Compound; Case; Theory; Remark; Initial-state Si 2p binding-energy shift caused by the defect (one atom 3.1 Å from the defect's centre) [eV]; Initial-state Si 2p binding-energy shift caused by the defect (one atom 3.2 Å from the defect's centre) [eV]; Initial-state O 1s binding-energy shift caused by the defect (one atom 3.2 Å from the defect's centre) [eV]; Initial-state O 1s binding-energy shift caused by the defect (one atom 3.4 Å from the defect's centre) [eV]; Initial-state O 1s binding-energy shift caused by the defect (one atom 3.5 Å from the defect's centre) [eV]; Initial-state O 1s binding-energy shift caused by the defect (one atom 3.6 Å from the defect's centre, the lower in value of 2 sorts there) [eV]
SiO2/Si(001); "Si dangling bond (backed by three O) (charge +1; 3.4 Å into the amorphous SiO2 from the interface; nearest its centre are Si at 0.0 Å, O at 1.6 Å and O at 1.6 Å) in a stack"; PBEsol on HSE06 geometries; "atoms' shifts narrowly missed their lab check; one small model of the interface"; 0.88; 1.50; 1.01; 1.37; 0.63; 0.68